DFT-HSE06 predicts that Cd2OSe(110) (#122) (terminated by Cd over OSe, from the bulk band edges) has a VBM depth below vacuum of 6.12 eV.

DFT-HSE06 gives a N vacancy defect complexed with S incorporated on the N sublattice (v_N–S_N) in wurtzite aluminum nitride a (0/−) thermodynamic transition level above the valence band edge of 4.85 eV, a (0/−) thermodynamic transition level below the conduction band edge of 0.75 eV, a (−/2−) thermodynamic transition level above the valence band edge of 5.36 eV and a (−/2−) thermodynamic transition level below the conduction band edge of 0.24 eV.

DFT-r2SCAN gives the (100) surface of NbNiB2 (Pnma) (ending in 2 Ni over Nb and, on the other side, ending in Nb over B) a surface energy averaged over both terminations of 3.16 J m⁻² and a mean tensile surface stress τ (in-plane average) of 2.7 N/m.

r2SCAN+rVV10 gives the (100) surface of Tl4S3 (P21/c) (ending in S over 2 Tl, from the bulk band edges) a conduction band minimum below the vacuum level of 3.43 eV.

DFT-r2SCAN gives a (0001) slab of magnesium rhodium fluoride MgRhF6 (#148) (terminated by half a plane of Mg over 3 F, from the bulk band edges) a conduction band minimum below the vacuum level of 8.37 eV.

r2SCAN with HSE06 band edges predicts that interstitial Ti in LiNbO3-type MgTiO3 (R3c) (remark: further charges may be stable) has a (4+/3+) thermodynamic transition level above the valence band edge of 2.96 eV, a (4+/3+) thermodynamic transition level below the conduction band edge of 2.15 eV, a (3+/2+) thermodynamic transition level above the valence band edge of 3.57 eV and a (3+/2+) thermodynamic transition level below the conduction band edge of 1.54 eV.

r2SCAN+rVV10 with HSE06 band edges gives Li incorporated on the Cd sublattice (Li_Cd) in Ag2CdSiSe4 (#121) (growth conditions most conducive to defect formation) (remark: further charges may be stable) a formation energy at the VBM for charge state -1 of 0.70 eV.

DFT-r2SCAN predicts that a (10-11) slab of lithium magnesium osmium hydride LiMg4Os2H13 (#194) (terminated by MgH over MgH3, from the bulk band edges) has a VBM depth below vacuum of 5.29 eV.

DFT-r2SCAN predicts that a neutral Al vacancy in Ca5Al6O14 (Cmc21) (site 4a at 0 0.2 0.3, Al-rich) has an unrelaxed defect formation energy of 13.44 eV and a variation of the total magnetic moment of 1 μB.

DFT-HSE06 gives Sr on In's site in SrIn2O4 (Pnma) (site 4c at 0.07 0.25 0.39) a (0/−) thermodynamic transition level above the valence band edge of 0.76 eV and a (0/−) thermodynamic transition level below the conduction band edge of 2.72 eV.

DFT-r2SCAN gives a neutral O vacancy defect (v_O) in pyrochlore La2Ir2O7 (at (0.42, 0.12, 0.12), Wyckoff 48f, μ_O at the O-rich limit) an unrelaxed defect formation energy of 4.40 eV and a variation of the total magnetic moment of 3 μB.

DFT-r2SCAN predicts that maricite-type AgMgVO4(101) (terminated by O (out of Ag2VO) over 2 O, Ag2V (out of Ag2VO) and V, from the bulk band edges) has a VBM depth below vacuum of 7.26 eV.

DD-RSH-CAM gives Te incorporated on the Sb sublattice (Te_Sb) in α-silver antimony sulfide (#15) a (+/−) thermodynamic transition level above the valence band edge of 1.28 eV and a (+/−) thermodynamic transition level below the conduction band edge of 1.04 eV.

DFT-r2SCAN predicts that a (10-10) slab of magnesium rhodium arsenide MgRh6As4 (#187) (terminated by half a plane of Mg over Rh) has an E_vac − E_F of 4.10 eV.

DFT-HSE06 predicts that Te vacancy in Zn3BeTe4 (I-42m) (remark: further charges may be stable) has a (2+/0) thermodynamic transition level above the valence band edge of 0.92 eV, a (2+/0) thermodynamic transition level below the conduction band edge of 1.86 eV, a (0/2−) thermodynamic transition level above the valence band edge of 1.76 eV and a (0/2−) thermodynamic transition level below the conduction band edge of 1.02 eV.

r2SCAN with HSE06 band edges predicts that a Si vacancy defect (v_Si) in AlSiP3 (#62) has a (2+/+) thermodynamic transition level above the valence band edge of 0.62 eV and a (2+/+) thermodynamic transition level below the conduction band edge of 0.25 eV.

r2SCAN+rVV10 with HSE06 band edges gives Sb on Te's site in CdAlSbTe (R3m) (in the growth that favours it most) a midgap formation energy of 0.22 eV.

DFT-HSE06 predicts that a (001) slab of copper gallium aluminum telluride Cu2GaAlTe4 (#82) (terminated by Cu (out of CuGa) over 2 Te, from the bulk band edges) has a conduction band minimum below the vacuum level of 4.48 eV.

DFT-r2SCAN gives the (001) surface of YbRh2Ge2 (I4/mmm) (ending in half a plane of Yb over Ge) a mean of the two principal surface stresses (tension positive) of 0.4 N/m.

DFT-r2SCAN predicts that a (110) slab of scandium boride ScB4 (#127) (terminated by half a plane of Sc2B2 over B) has an E_vac − E_F of 3.42 eV.

DFT-r2SCAN predicts that a (001) slab of lanthanum silver titanium oxide LaAgTiO4 (#129) (terminated by Ag over O, from the bulk band edges) has a conduction band minimum below the vacuum level of 3.76 eV.

DFT-HSE06 gives the (100) surface of BaCu(SeO3)2 (Pmn21) (ending in Cu over 2 O, from the bulk band edges) a conduction band minimum below the vacuum level of 3.85 eV.

r2SCAN+rVV10 predicts that the (20-1) surface of C12H9I2N3Pb (Cc) (ending in H over H and C2HI, from the bulk band edges) has a conduction band minimum below the vacuum level of 3.58 eV.

DFT-r2SCAN predicts that an isolated W solute atom in δ-AuSn (#194) (remark: it replaces Au; with a chemical potential of -0.21 eV for the replaced atom) has a solution energy E_sol (elemental solute reference) of 2.14 eV.

DFT-HSE06 gives 1T-hafnium disulphide(0001) (terminated by S over Hf, from the bulk band edges) a conduction band minimum below the vacuum level of 4.99 eV.

DFT-r2SCAN predicts that Chevrel-phase Mo3Te4(11-20) (terminated by Te over Te) has a mean of the two principal surface stresses (tension positive) of 0.4 N/m.

DFT-r2SCAN predicts that a (101) slab of molybdenum chromium silicide Mo4CrSi3 (#140) (terminated by Mo over Si) has a Mo surface-atom displacement along the outward normal, referenced to the slab center of -0.29 Å.

DFT-r2SCAN gives a (001) slab of barium niobium nitride Ba2NbN3 (#15) (terminated by N over Ba) an occupied surface-state energy relative to the VBM of 0.31 eV and a mean of the two principal surface stresses (tension positive) of 1.0 N/m.

r2SCAN+rVV10 gives the (01-12) surface of BiInTe2 (R3m) (ending in In over Te) an E_vac − E_F of 3.70 eV.

DFT-r2SCAN gives intermetallic LaAg3Al2(0001) (#191) (terminated by half a plane of Ag over LaAl2) an E_vac − E_F of 3.77 eV.

r2SCAN with HSE06 band edges gives Al on Zr's site in Ba4Zr3O10 (I4/mmm) (site 4e at 0 0 0.14) (remark: further charges may be stable) a ZPL of the conduction-band-to-defect transition (initial charge state 0) of 3.53 eV, an E_rel (e⁻ capture at q = 0) of 1.01 eV, an average phonon energy ⟨ħω⟩ for electron trapping at a defect of charge 0 of 53 meV, a HR factor S, lower limit (e⁻ capture, charge state 0) of 19.1, a classical NMP barrier (e⁻ capture, initial charge state 0) of 1.57 eV and a PL peak position for radiative electron capture by the 0 charge state of 2.52 eV.

DFT-HSE06 gives a K vacancy defect (v_K) in K8At5Br3 (#166) (site multiplicity 18, Wyckoff letter h, frac. coords 0.16 0.84 0.59) a (+/−) thermodynamic transition level above the valence band edge of 1.24 eV and a (+/−) thermodynamic transition level below the conduction band edge of 2.78 eV.